Relaxed structures from a DFT study of Ga on Al's site at the Al core of the 30° Shockley partial in AlSb (F-43m)

They can include metastable forms and reference structures, such as a clean host or a free molecule. Learned potentials proposed many of the starting structures, and made any amorphous part.

The defect in the dipole's cell (Al287GaSb288, charge -2), relaxed in r2SCAN:
576
Lattice="23.3494 -21.4254 1.0394 22.1577 21.4254 -0.9375 0 0 17.4789" pbc="T T T"
Sb 13.61 10.244 -0.406
Al 16.151 11.127 -0.267
Al 31.299 11.157 -0.325
Sb 18.727 6.68 -0.219
Sb 26.311 6.673 -0.18
Al 21.255 7.563 -0.18
Al 28.826 7.563 -0.238
Sb 21.231 10.238 -0.192
Sb 28.794 10.234 -0.239
Al 23.757 11.129 -0.184
Sb 16.18 13.81 -0.236
Al 18.72 14.696 -0.155
Al 26.285 14.703 -0.172
Al 26.383 4.001 -0.123
Sb 23.764 13.804 -0.142
Sb 18.785 17.372 -0.061
Sb 26.321 17.377 -0.086
Al 16.517 0.435 0.027
Al 21.324 18.28 -0.029
Sb 14.045 -0.471 0.057
Al 29.268 -3.117 0.249
Al 14.109 -3.147 0.272
Sb 34.461 -3.908 0.413
Al 11.685 -6.813 0.502
Al 34.442 -6.613 0.52
Sb 11.672 -4.186 0.506
Sb 9.142 -7.617 0.653
Al 6.677 -3.124 0.797
Al 37.018 -3.052 0.913
Sb 6.762 -0.441 1.009
Al 4.295 0.464 1.058
Sb 44.867 -0.464 1.179
Al 42.378 0.447 1.238
Sb 4.611 3.134 1.328
Sb 37.159 -0.393 1.387
Al 7.188 3.99 1.414
Sb 7.24 6.679 1.5
Al 37.569 4.072 1.621
Sb 37.619 6.734 1.66
Al 9.792 7.539 1.69
Sb 12.428 3.054 1.813
Sb 35.067 3.236 1.817
Al 32.586 7.625 1.804
Sb 32.57 10.282 1.833
Al 12.342 11.168 1.754
Al 14.951 3.986 1.939
Sb 14.907 6.671 1.859
Sb 30.093 6.683 1.938
Sb 17.428 10.242 1.931
Al 30.154 4.008 2.001
Sb 22.527 6.673 2.012
Al 17.44 7.562 1.952
Al 25.046 7.561 2.005
Sb 25.015 10.233 1.997
Al 19.961 11.128 1.991
Al 27.534 11.124 1.955
Sb 19.979 13.806 2.032
Sb 27.528 13.792 1.996
Sb 32.759 -0.439 2.12
Sb 20.076 3.113 2.056
Sb 27.65 3.109 2.066
Al 22.594 3.999 2.073
Al 22.509 14.7 2.053
Sb 22.561 17.375 2.146
Al 25.089 18.286 2.123
Sb 10.368 -0.656 2.175
Sb 17.746 -0.453 2.249
Sb 25.304 -0.459 2.214
Al 12.753 0.406 2.22
Al 20.242 0.442 2.218
Al 27.812 0.436 2.175
Sb 20.393 -18.298 2.398
Al 22.916 -17.392 2.364
Sb 22.99 -14.715 2.443
Al 22.99 -6.689 2.444
Sb 22.929 -4.016 2.368
Al 17.869 -3.125 2.385
Al 25.448 -3.13 2.375
Al 17.971 -13.807 2.506
Al 25.52 -13.824 2.456
Sb 17.977 -11.137 2.53
Sb 25.546 -11.146 2.482
Al 28.08 -10.262 2.531
Al 20.493 -10.249 2.482
Sb 20.471 -7.577 2.46
Sb 28.073 -7.582 2.497
Al 15.421 -6.699 2.532
Sb 15.37 -4.029 2.463
Sb 30.566 -4.007 2.475
Al 33.091 -3.066 2.527
Al 30.606 -6.687 2.577
Sb 33.165 -11.184 2.682
Al 12.941 -10.29 2.664
Sb 12.929 -7.636 2.69
Sb 35.714 -7.557 2.736
Al 10.402 -3.232 2.67
Ga 35.049 0.727 2.708
Al 7.882 -6.738 2.857
Sb 7.892 -4.083 2.938
Al 38.263 -6.701 2.978
Sb 38.321 -4.021 3.068
Al 40.885 -3.146 3.173
Sb 3.062 -0.456 3.236
Al 8.183 0.42 3.176
Al 0.576 0.455 3.3
Sb 41.141 -0.477 3.407
Al 38.648 0.397 3.499
Sb 8.489 3.079 3.598
Sb 38.801 3.096 3.752
Al 11.071 3.903 3.932
Sb 11.071 6.613 3.905
Al 36.367 7.617 3.861
Al 33.862 4.187 3.993
Sb 33.828 6.824 3.998
Al 13.605 7.547 4.019
Sb 13.611 10.246 3.965
Al 31.311 11.148 4.042
Al 28.831 7.573 4.128
Sb 28.799 10.243 4.13
Al 16.149 11.134 4.105
Sb 16.173 13.82 4.138
Sb 16.26 3.105 4.162
Sb 31.42 3.112 4.173
Al 18.785 3.998 4.222
Al 26.382 4 4.244
Sb 18.724 6.675 4.152
Sb 26.318 6.674 4.187
Al 21.252 7.561 4.19
Sb 21.231 10.237 4.177
Al 23.757 11.129 4.186
Sb 23.767 13.804 4.227
Al 18.715 14.698 4.22
Al 26.29 14.703 4.197
Al 31.512 0.416 4.314
Sb 23.872 3.109 4.268
Sb 18.772 17.375 4.322
Sb 26.335 17.378 4.282
Al 21.312 18.281 4.346
Sb 21.531 -0.453 4.404
Sb 29.017 -0.461 4.406
Al 16.449 0.435 4.412
Al 24.034 0.437 4.388
Sb 24.16 -18.291 4.542
Al 21.653 -3.125 4.541
Sb 13.954 -0.474 4.468
Al 19.143 -17.4 4.6
Al 26.704 -17.393 4.558
Sb 26.781 -14.713 4.642
Al 21.732 -13.824 4.636
Sb 24.259 -7.581 4.638
Al 19.205 -6.688 4.644
Sb 19.145 -4.017 4.571
Sb 26.73 -4.024 4.583
Al 14.098 -3.143 4.646
Al 29.255 -3.123 4.625
Sb 19.214 -14.721 4.674
Al 29.326 -13.835 4.714
Sb 21.751 -11.147 4.664
Sb 29.359 -11.147 4.729
Al 24.276 -10.257 4.663
Al 16.718 -10.248 4.725
Sb 16.694 -7.581 4.708
Al 26.787 -6.698 4.667
Sb 14.213 -11.155 4.827
Al 31.901 -10.258 4.844
Sb 31.915 -7.56 4.786
Sb 34.48 -3.91 4.775
Al 11.655 -6.726 4.874
Al 34.449 -6.616 4.885
Sb 11.616 -4.063 4.88
Sb 9.141 -7.617 5.022
Al 6.702 -3.143 5.163
Al 37.062 -3.106 5.258
Sb 6.863 -0.463 5.332
Al 35.123 0.721 5.26
Al 4.375 0.454 5.407
Sb 44.817 -0.461 5.572
Al 42.321 0.447 5.644
Sb 37.428 -0.479 5.713
Sb 4.626 3.129 5.693
Al 7.196 3.991 5.772
Sb 7.245 6.68 5.864
Al 37.607 4.081 5.952
Sb 37.63 6.74 6.022
Sb 35.111 3.243 6.123
Al 9.796 7.538 6.059
Al 12.341 11.169 6.125
Sb 12.407 3.05 6.184
Sb 14.901 6.663 6.231
Al 32.579 7.636 6.21
Sb 32.567 10.291 6.22
Al 14.941 3.975 6.314
Al 30.144 4.014 6.339
Sb 30.087 6.688 6.308
Al 17.436 7.557 6.322
Sb 17.427 10.238 6.298
Al 27.534 11.122 6.327
Sb 20.08 3.114 6.426
Sb 27.642 3.11 6.436
Al 22.598 3.999 6.444
Sb 22.529 6.673 6.381
Al 25.048 7.56 6.372
Sb 25.015 10.232 6.366
Al 19.961 11.124 6.36
Sb 19.982 13.801 6.399
Sb 27.526 13.789 6.369
Al 22.511 14.699 6.42
Sb 32.953 -0.393 6.458
Sb 22.567 17.374 6.51
Al 25.094 18.287 6.487
Sb 17.764 -0.455 6.589
Sb 25.273 -0.462 6.6
Al 12.642 0.402 6.632
Al 20.257 0.443 6.571
Al 27.769 0.437 6.576
Al 22.907 -17.393 6.738
Sb 22.924 -4.017 6.741
Al 17.872 -3.127 6.747
Al 25.443 -3.132 6.747
Sb 20.381 -18.298 6.773
Sb 22.987 -14.715 6.815
Al 25.518 -13.821 6.827
Sb 20.469 -7.576 6.833
Al 22.988 -6.69 6.816
Sb 15.375 -4.033 6.826
Sb 30.589 -3.989 6.839
Al 17.979 -13.801 6.871
Sb 17.979 -11.133 6.901
Sb 25.548 -11.141 6.851
Al 28.084 -10.256 6.902
Al 20.495 -10.247 6.853
Sb 28.082 -7.574 6.866
Al 15.425 -6.702 6.897
Al 30.617 -6.673 6.944
Al 33.121 -3.044 6.884
Al 12.94 -10.289 7.02
Sb 12.93 -7.636 7.022
Sb 33.166 -11.186 7.053
Sb 35.71 -7.557 7.109
Al 10.393 -3.237 7.13
Al 7.88 -6.743 7.23
Sb 7.882 -4.088 7.325
Al 38.257 -6.7 7.36
Sb 38.303 -4.018 7.468
Al 40.863 -3.136 7.555
Sb 10.42 -0.646 7.568
Sb 3.093 -0.454 7.572
Al 8.049 0.444 7.581
Al 0.607 0.455 7.643
Sb 41.044 -0.458 7.822
Al 38.543 0.475 7.964
Sb 8.465 3.091 7.972
Sb 38.78 3.149 8.136
Al 36.367 7.608 8.227
Al 11.061 3.896 8.309
Al 33.864 4.057 8.346
Sb 11.066 6.608 8.278
Sb 13.61 10.244 8.334
Sb 33.853 6.727 8.354
Al 13.6 7.545 8.389
Al 31.299 11.157 8.415
Sb 16.268 3.104 8.53
Sb 31.387 3.135 8.53
Sb 18.727 6.68 8.521
Al 28.825 7.564 8.502
Sb 21.231 10.239 8.548
Sb 28.794 10.234 8.501
Al 16.151 11.127 8.473
Sb 16.18 13.81 8.504
Al 31.606 0.474 8.609
Sb 23.872 3.107 8.641
Al 18.788 4.003 8.59
Al 26.383 4.001 8.617
Sb 26.311 6.673 8.559
Al 21.255 7.563 8.56
Al 23.757 11.129 8.556
Sb 23.763 13.804 8.598
Al 18.72 14.696 8.585
Al 26.285 14.703 8.568
Sb 29.098 -0.451 8.739
Sb 18.785 17.372 8.68
Sb 26.321 17.377 8.654
Al 21.324 18.28 8.71
Sb 14.045 -0.472 8.797
Sb 21.505 -0.454 8.783
Al 16.517 0.435 8.767
Al 24.008 0.435 8.77
Sb 24.168 -18.291 8.907
Al 26.711 -17.393 8.921
Sb 19.136 -4.017 8.943
Sb 26.74 -4.016 8.949
Al 21.645 -3.126 8.913
Al 19.141 -17.394 8.977
Sb 19.212 -14.715 9.046
Sb 26.784 -14.714 9.008
Al 21.732 -13.822 9.008
Sb 21.754 -11.145 9.034
Al 24.279 -10.255 9.033
Sb 24.265 -7.578 9.007
Al 19.197 -6.689 9.016
Al 26.793 -6.692 9.035
Al 14.109 -3.147 9.012
Al 29.268 -3.118 8.988
Al 29.329 -13.84 9.082
Sb 29.359 -11.152 9.098
Al 16.71 -10.254 9.095
Sb 16.685 -7.584 9.08
Sb 14.199 -11.154 9.195
Al 31.899 -10.259 9.212
Sb 31.91 -7.561 9.157
Al 11.685 -6.813 9.241
Sb 11.672 -4.186 9.245
Sb 34.462 -3.909 9.152
Al 34.443 -6.615 9.259
Sb 9.142 -7.617 9.393
Al 6.677 -3.124 9.537
Al 37.024 -3.067 9.65
Sb 6.761 -0.441 9.749
Al 4.294 0.464 9.799
Sb 44.865 -0.464 9.919
Al 42.376 0.447 9.979
Sb 37.19 -0.407 10.109
Sb 4.611 3.134 10.068
Al 7.188 3.989 10.154
Sb 7.24 6.678 10.24
Al 37.577 4.078 10.359
Sb 37.621 6.738 10.398
Al 9.792 7.539 10.429
Sb 35.069 3.259 10.547
Al 32.587 7.624 10.545
Al 12.342 11.168 10.494
Sb 12.428 3.054 10.553
Sb 14.907 6.671 10.599
Sb 32.57 10.282 10.573
Al 14.951 3.986 10.679
Al 30.156 4.006 10.742
Sb 30.094 6.681 10.678
Al 17.44 7.562 10.692
Al 25.047 7.56 10.745
Sb 17.428 10.243 10.671
Sb 25.015 10.233 10.737
Al 19.961 11.129 10.731
Al 27.534 11.124 10.695
Sb 27.528 13.791 10.736
Sb 20.076 3.113 10.796
Sb 27.652 3.109 10.805
Al 22.594 3.999 10.813
Sb 22.527 6.673 10.752
Sb 19.978 13.806 10.772
Al 22.508 14.7 10.793
Sb 10.368 -0.656 10.915
Sb 32.739 -0.452 10.853
Al 27.813 0.436 10.916
Sb 22.56 17.376 10.887
Al 25.088 18.286 10.863
Sb 17.746 -0.453 10.989
Sb 25.305 -0.459 10.953
Al 12.753 0.406 10.96
Al 20.243 0.442 10.958
Sb 20.392 -18.298 11.138
Al 22.915 -17.393 11.104
Sb 22.929 -4.015 11.107
Al 17.869 -3.125 11.124
Al 25.449 -3.129 11.114
Sb 22.99 -14.716 11.183
Al 17.973 -13.805 11.245
Al 25.52 -13.825 11.195
Sb 25.546 -11.146 11.221
Al 20.494 -10.248 11.221
Sb 20.471 -7.576 11.199
Sb 28.072 -7.584 11.237
Al 22.99 -6.689 11.183
Sb 15.37 -4.029 11.203
Sb 30.563 -4.012 11.215
Sb 17.978 -11.135 11.27
Al 28.08 -10.263 11.271
Al 15.421 -6.7 11.272
Al 30.604 -6.69 11.317
Al 33.088 -3.077 11.268
Sb 33.164 -11.184 11.422
Al 12.941 -10.29 11.404
Sb 12.929 -7.637 11.43
Al 10.402 -3.232 11.409
Al 35.052 0.72 11.355
Sb 35.714 -7.557 11.476
Al 7.883 -6.739 11.598
Al 38.263 -6.703 11.719
Sb 7.892 -4.083 11.678
Sb 38.32 -4.023 11.811
Al 40.884 -3.146 11.914
Al 8.183 0.42 11.915
Sb 3.06 -0.456 11.976
Al 0.574 0.455 12.041
Sb 41.138 -0.476 12.148
Al 38.644 0.397 12.251
Sb 8.489 3.079 12.337
Sb 38.797 3.097 12.493
Sb 11.071 6.614 12.644
Al 36.367 7.616 12.602
Al 11.071 3.903 12.671
Al 33.866 4.183 12.744
Sb 33.828 6.82 12.737
Sb 13.61 10.247 12.705
Al 13.604 7.548 12.759
Al 16.149 11.135 12.845
Al 31.312 11.146 12.782
Sb 16.26 3.105 12.902
Sb 31.424 3.109 12.913
Sb 18.724 6.675 12.892
Sb 26.319 6.673 12.927
Al 21.252 7.561 12.93
Al 28.833 7.572 12.868
Sb 21.231 10.237 12.917
Sb 28.799 10.242 12.869
Al 23.757 11.129 12.926
Sb 16.172 13.821 12.879
Al 26.29 14.703 12.937
Sb 23.873 3.108 13.008
Al 18.785 3.998 12.962
Al 26.383 3.999 12.984
Sb 23.767 13.804 12.966
Al 18.714 14.699 12.96
Sb 26.335 17.378 13.021
Sb 21.533 -0.453 13.144
Sb 29.021 -0.46 13.145
Al 24.036 0.437 13.128
Al 31.519 0.413 13.063
Sb 18.771 17.376 13.063
Al 21.31 18.282 13.086
Sb 13.954 -0.474 13.207
Al 16.449 0.435 13.151
Sb 24.159 -18.291 13.282
Al 19.141 -17.401 13.34
Al 26.703 -17.393 13.298
Sb 19.145 -4.017 13.31
Sb 26.73 -4.024 13.322
Al 21.653 -3.125 13.281
Sb 19.213 -14.721 13.413
Sb 26.78 -14.713 13.382
Al 21.732 -13.825 13.376
Sb 21.751 -11.147 13.403
Al 24.275 -10.258 13.402
Sb 16.695 -7.581 13.447
Sb 24.259 -7.582 13.377
Al 19.205 -6.688 13.384
Al 26.787 -6.698 13.407
Al 14.098 -3.143 13.386
Al 29.254 -3.123 13.365
Al 29.325 -13.835 13.454
Sb 29.359 -11.148 13.468
Al 16.718 -10.249 13.464
Sb 31.915 -7.561 13.526
Sb 34.479 -3.908 13.517
Sb 14.213 -11.156 13.567
Al 31.9 -10.259 13.583
Al 11.655 -6.726 13.613
Al 34.448 -6.615 13.626
Sb 11.617 -4.064 13.619
Sb 9.142 -7.618 13.761
Al 6.702 -3.143 13.902
Al 37.061 -3.1 14
Al 35.109 0.719 13.971
Sb 6.863 -0.463 14.072
Al 4.374 0.454 14.146
Sb 44.813 -0.461 14.313
Al 42.314 0.446 14.388
Sb 4.626 3.129 14.432
Sb 37.418 -0.474 14.461
Al 7.196 3.992 14.511
Sb 7.245 6.68 14.603
Al 37.602 4.079 14.696
Sb 37.629 6.739 14.762
Al 9.796 7.538 14.798
Sb 12.407 3.05 14.924
Sb 35.111 3.234 14.872
Al 12.341 11.17 14.864
Sb 14.901 6.663 14.97
Sb 30.089 6.686 15.048
Al 32.582 7.631 14.953
Sb 17.427 10.238 15.038
Sb 32.568 10.287 14.961
Al 14.941 3.975 15.053
Al 30.146 4.012 15.079
Sb 22.529 6.673 15.12
Al 17.436 7.557 15.061
Al 25.049 7.56 15.111
Sb 25.015 10.232 15.106
Al 19.961 11.124 15.099
Al 27.534 11.121 15.066
Sb 19.982 13.801 15.138
Sb 27.526 13.789 15.108
Sb 32.955 -0.392 15.208
Sb 20.08 3.114 15.165
Sb 27.644 3.109 15.175
Al 22.598 3.999 15.183
Al 22.511 14.699 15.159
Sb 22.567 17.374 15.249
Al 25.094 18.287 15.226
Sb 17.765 -0.455 15.328
Sb 25.277 -0.462 15.341
Al 20.258 0.443 15.31
Al 27.775 0.436 15.318
Al 12.642 0.402 15.371
Sb 20.379 -18.298 15.513
Al 22.906 -17.394 15.478
Sb 22.925 -4.017 15.48
Al 17.872 -3.127 15.486
Al 25.443 -3.132 15.487
Sb 22.986 -14.715 15.554
Al 17.978 -13.802 15.612
Al 25.517 -13.821 15.566
Sb 17.979 -11.133 15.641
Sb 25.548 -11.142 15.591
Al 28.083 -10.257 15.642
Al 20.495 -10.248 15.592
Sb 20.469 -7.576 15.572
Sb 28.081 -7.575 15.606
Al 15.424 -6.702 15.636
Al 22.988 -6.69 15.555
Sb 15.374 -4.033 15.565
Sb 30.587 -3.99 15.579
Al 33.119 -3.042 15.626
Al 30.616 -6.674 15.684
Sb 33.166 -11.185 15.792
Al 12.94 -10.29 15.759
Sb 12.93 -7.637 15.762
Sb 35.709 -7.555 15.849
Al 10.393 -3.237 15.869
Al 7.881 -6.743 15.969
Al 38.255 -6.696 16.101
Sb 7.882 -4.088 16.064
Sb 38.299 -4.013 16.212
Al 40.86 -3.134 16.296
Sb 10.419 -0.647 16.306
Sb 3.093 -0.454 16.31
Al 8.049 0.444 16.32
Al 0.607 0.455 16.382
Sb 41.034 -0.456 16.567
Al 38.526 0.473 16.719
Sb 8.466 3.091 16.711
Sb 38.778 3.147 16.879
Al 11.061 3.896 17.048
Sb 11.066 6.608 17.017
Al 36.366 7.606 16.968
Al 33.867 4.047 17.094
Sb 33.855 6.72 17.098
Al 13.6 7.545 17.129
Sb 16.268 3.104 17.27
Sb 31.387 3.136 17.272
Al 18.788 4.003 17.33
Al 31.614 0.476 17.357
Sb 23.872 3.107 17.38
Sb 21.506 -0.454 17.522
Sb 29.105 -0.45 17.483
Al 24.009 0.435 17.509
Sb 24.168 -18.291 17.646
Al 19.139 -17.395 17.718
Al 26.711 -17.393 17.661
Sb 26.784 -14.714 17.747
Al 21.731 -13.822 17.747
Sb 24.265 -7.578 17.746
Sb 19.136 -4.017 17.682
Sb 26.74 -4.015 17.689
Al 21.645 -3.126 17.652
Sb 19.211 -14.716 17.786
Al 29.329 -13.84 17.821
Sb 29.36 -11.152 17.837
Sb 21.754 -11.145 17.773
Al 16.71 -10.254 17.835
Al 24.278 -10.255 17.773
Sb 16.685 -7.585 17.82
Al 19.197 -6.689 17.755
Al 26.793 -6.692 17.775
Sb 14.199 -11.155 17.935
Sb 31.91 -7.561 17.896
Al 31.899 -10.258 17.952
